Cl on Se's site beside Cl on Se's site in the same plane in free-standing monolayer 2H-WSe2 / HSE06 (remark: such values missed their lab check) / E(+2/+1) - E_VBM: 0.35 eV / E_CBM - E(+2/+1): 1.73 eV / ε(+2/+1) − E_vac: -5.12 eV / E(+1/0) - E_VBM: 1.15 eV / E_CBM - E(+1/0): 0.92 eV / ε(+1/0) − E_vac: -4.32 eV
zirconium oxide ZrO2 (Pca21), As(O) center, 4a site, nearest neighbours 3 Zr + 1 O, d_avg = 2.23 Å / G0W0@r2SCAN + r2SCAN relaxation energies (remark: the host's gap may be too narrow; not converged with the cell's size; not checked against measurements) / E(+3/+1) - E_VBM: 2.62 eV
InGaZnO4 (R3m) with Ge on 25% of the Ga sites (3.1×10²¹ cm⁻³), crystal with Ga and Zn in separate layers, periodic array of neutral dopants, at the undoped r2SCAN lattice, no spin-orbit coupling / HSE06 on r2SCAN geometries (remark: this method missed its lab check) / theoretical doping-induced band gap change between the host-like band edges: -0.423 eV
*SiF2I → *SiFI + *F on Mo3Si(110) (Si-terminated) / rev-vdW-DF2 / Si-F bond length in the transition state (breaking bond): 2.40 Å / ν‡ (magnitude of the imaginary frequency, fixed slab): 93 cm^-1 / net charge on the adsorbate at the saddle point (Bader partitioning): -0.82 e / E_ZPE(TS) − E_ZPE(IS): -0.03 eV
titanium phosphide TiP2 (Pnma), structure optimized with r2SCAN, axes chosen so that c > a > b / PBEsol + Boltzmann transport with a constant mean free path (remark: not checked against measurements) / three-axis average of the transverse orbital MR at a field-mean free path product of 100 T nm: 3.3 % / three-axis average of the transverse orbital MR at a field-mean free path product of 1000 T nm: 74 % / longitudinal orbital MR (three-axis average, field × mean free path = 100 T nm): 1.2 % / longitudinal orbital MR (three-axis average, field × mean free path = 1000 T nm): 16 %
4H-SiC(0001), with one OH on each top Si atom, etch step (*C)3Si(OH) + HBr(g) → (*C)3SiBr + H2O(g) (HBr replacing OH), 0.98 nm² cell / r2SCAN+rVV10 (remark: on the hexagonally stacked one of this polytype's two terraces; the saddle covers only a later part of the step; the saddle may be that of another motion) / zero-point energy term ΔZPE in the reaction barrier from the adsorbed state: 0.06 eV / ΔZPE (separated reactants → TS): 0.11 eV
low-k organosilicate glass (SiCOH) with a 1:3 CH3:Si ratio (Si30C10O55H30 supercell), reaction Si-O + NH3 → Si-NH2 + H-O of one molecule with one Si-O bond, attack on the Si of an SiO4 unit at one 1.62 Å bond chosen for a low saddle point, leaving O shared by 2 Si with a bridging angle of 122° / r2SCAN on r2SCAN+rVV10 geometries (remark: barely checked against measurements; the glass is a bond-switching model; probably about 0.2 eV too low, to judge by coupled cluster on molecules; the starting state may be no true minimum) / ΔE‡ relative to the molecule's lowest minimum beside the bond: 1.20 eV
defect-free O site near the all-amorphous interface of Al2O3 on InGa3Zn2O8, 1.2 Å into the amorphous Al2O3 from interface 1, total charge +1, reaction: O-H → H on another O, sought towards the channel's middle / HISS + transition-state theory with a kT/h prefactor (remark: one path at one site in one model; the products have a lower arrangement; not checked against measurements) / log10(k_rev/s⁻¹) with zero-point energy correction at 125 °C: 1.1 / log10(k_rev/s⁻¹) with zero-point energy correction at 400 °C: 6.2
indium–nitrogen-vacancy complex, with indium on the boron sublattice, in a free-standing hexagonal BN monolayer / dielectric-dependent range-separated hybrid r2SCAN (remark: such values missed their lab check) / E(+1/0) - E_VBM: 2.73 eV / ε(+1/0) − E_vac: -5.12 eV / E(0/-1) - E_VBM: 4.78 eV / ε(0/-1) − E_vac: -3.07 eV
SiICH2CHCH2* → CH2CHCH2* + SiI* on Ni/Si-terminated NiSi(111) / RPBE//rev-vdW-DF2 (remark: not checked against measurements; the surface itself rearranges) / surface reaction energy ΔE, each adsorbate in its own cell: -0.76 eV
clean (0001) surface of ruthenium, reaction HfCp(NMe2)3 → C11H22HfN3* + H* (by C-H scission; HfCp(NMe2)3 = (cyclopentadienyl)tris(dimethylamido)hafnium) at a full inhibitor layer of iodoethane (bound by EtI → C2H4* + I* + ½ H2; 2.5 per nm²), in-plane cell area 1.57 nm² / rev-vdW-DF2//r2SCAN+rVV10 (remark: not checked against measurements; a product has no bond to the surface, and might desorb) / energy of the adsorbed products relative to the separated reactants: -0.13 eV
vapor-phase ligand metathesis of WO2Cl2 with AlH3 giving WH(O)2Cl and AlH2Cl / transition-state theory with Eckart tunneling on CCSD(T)//ωB97X-D3(BJ) (remark: not checked against measurements; in ωB97M-V at 300 °C it's limited by collisions, so only an upper bound; overstated, as the saddle lies below the reactants; its basis overbinds saddles with such heavy atoms, so the barrier is probably too low) / log10 of the high-pressure-limit rate constant (cm³ molecule⁻¹ s⁻¹) at 100 °C: -9.4 / log10 of the high-pressure-limit rate constant (cm³ molecule⁻¹ s⁻¹) at 200 °C: -9.3 / log10 of the high-pressure-limit rate constant (cm³ molecule⁻¹ s⁻¹) at 300 °C: -9.3 / log10 of the high-pressure-limit rate constant (cm³ molecule⁻¹ s⁻¹) at 400 °C: -9.3